We ran r2SCAN on K2NaLuF6 [I4/m, tetragonal] and found that its density is 4.072 g/cm³, its mean distance to the nearest neighbour is 2.257 Å, its lattice constant a is 6.025 Å, its lattice constant c is 8.765 Å and its mean distance from the K site to its 12 nearest neighbours is 3.057 Å.
We ran HSE03 on Au2PdSn [R3m, rhombohedral] and found that its density of states within about 0.2 eV of the Fermi level is 0.336 states/eV per atom and its mean Fermi velocity is 9.605 10⁵ m/s.
When ordered In0.6Ga0.4P0.4Sb0.6 [C2, monoclinic] is calculated with PET-MAD-S 1.6 (machine-learned potential), the formation energy is -0.28 eV/atom.
When LaPbO2Cl [I4mm, tetragonal] is calculated with LDA, the calculated band gap is 2.94 eV.
We ran HSE06 on Sc2S [P6_3/mmc, hexagonal] (remark: doubtful: it includes the strain energy of another functional's geometry) and found that its formation energy is -1.29 eV/atom.
When ZnInAlSe4 [I-4, tetragonal] is calculated with PBEsol, the formation energy is -0.68 eV/atom.
We ran r2SCAN on CaYIr3Rh [R3m] and found that its density is 12.62 g/cm³, its mean distance to the nearest neighbour is 2.805 Å, its lattice constant a is 5.299 Å, its lattice constant c is 13.13 Å, its mean distance from Ir to its 6 nearest neighbours is 2.656 Å and its mean distance from Rh to its 6 nearest neighbours is 2.669 Å.
When Ag2CdSnSe4 [I-42m] (+1.5% biaxial strain in the (110) plane) is calculated with PET-OMat-S (machine-learned potential) (remark: without LO-TO splitting), the highest zone-center phonon frequency is 207 cm-1.
We ran PBEsol on B3 magnesium selenide (P = 0.5 GPa) and found that its volume is 25.9 Å³/atom.
We ran PBEsol on Ta2RhCu [P4/mmm, tetragonal] (remark: without LO-TO splitting) and found that its highest zone-center phonon frequency is 217 cm-1.
When ordered NaBeAs0.25P0.75 [I4mm, tetragonal] is calculated with r2SCAN, the calculated smallest direct gap is 1.968 eV.
We ran PBEsol on BeAl2Te3Se [P1, triclinic] and found that its shear modulus (Hill average) is 25.11 GPa, its Young's modulus (Hill average) is 62.32 GPa, its highest zone-centre vibration of the computed cell is 472.2 cm⁻¹, its energy of mixing from BeAl2Te4 and BeAl2Se4 in the I-4 structure is 13.23 meV/atom, its Poisson's ratio (Hill average) is 0.241 and its longitudinal speed of sound in a polycrystal is 3.965 km/s.
We ran N12 on zinc-blende gallium arsenide and found that its formation energy is -0.34 eV/atom. Experimentally, it has a formation enthalpy of -71 kJ/mol (298 K).
When FeIr2Mg3 [P4/mmm] is calculated with PBEsol+DMFT (remark: not the ground state), the largest lasting moment of a d shell in the paramagnet is 2.597 μB and the largest instantaneous moment of a d shell is 2.714 μB.
When MnWB4 [Immm, orthorhombic] is calculated with PBEsol+SOC, the density of states within about 0.2 eV of the Fermi level is 0.491 states/eV per atom, the largest spin moment on one atom is 2.570 μB and the largest orbital moment on one atom, in size is 0.019 μB.
We ran HSE06 on Rb2Mg2PBi [P4mm, tetragonal] and found that its calculated band gap is 1.22 eV.